Computed values

According to r²SCAN+rVV10, a free-standing (-101) film of 3 cation layers cut from monoclinic (P21/c) HfO2 (bare) (remark: not checked against measurements; the film left that phase as it relaxed, and what it became depends on the search) has an excess stress per surface in the direction of the 5.18 Å cell edge (positive values tensile) of -2.88 N/m, a surface excess stress per side of the slab, at right angles to the 5.18 Å cell axis (negative if compressive) of 3.04 N/m and an excess shear stress abs(σ_12) per slab surface (axis 1 along the 5.18 Å lattice vector) of 0.06 N/m.